Calculated properties

| Compound | Space group | Case | Method | Calculated smallest valence-to-conduction band gap at the same k-point [eV] | measured |
|---|---|---|---|---|---|
| tetragonal rubidium beryllium arsenide RbBe4As3 | P4/mmm, No. 123 | - | r2SCAN+SOC | 1.072 | - |
| monoclinic indium hafnium selenide In2HfSe3 | P21/m, No. 11 | - | HSE | 0.541 | - |
| monoclinic yttrium bismuth copper telluride YBiCu2Te4 | P2/m, No. 10 | - | GGA-PBEsol | 1.004 | - |
| cubic ordered Mg0.5Zn0.5Co2S4 | F-43m, No. 216 | -3% equibiaxial strain in (111), other strain components zero | evGW@r2SCAN | 1.710 | - |
| hexagonal CdHg5 intermetallic | P-62m, No. 189 | - | BEEF-vdW | 0.816 | - |
| monoclinic As1 Se1 | P21/c, No. 14 | uniaxial [010] strain of -1% | SCAN0 | 2.923 | - |
| Sb4Ta2O11 | P-1 | +1.5% biaxial strain in the (001) plane | r2SCANh | 3.752 | - |
| 4H-ZnS | - | biaxial ε_∥ = +1%, (11-20) plane | v2-sregTM | 2.219 | unstrained ZnS (4H, P63mc): band gap 3.85 eV |
| Hg2Zn2SeTe3 | P3m1 | - | PBE0 | 0.956 | - |
| rhombohedral S7 Se1 Sn3 Ti1 | R3m, No. 160 | uniaxial [0001] strain of +1% | B1WC | 1.465 | - |
| rhombohedral Cd7 Se5 Te2 | R3m, No. 160 | - | HSE | 0.962 | - |
| InGaAl3Sb5 | Cm | +0.8% biaxial strain in the (001) plane | HSE | 1.294 | - |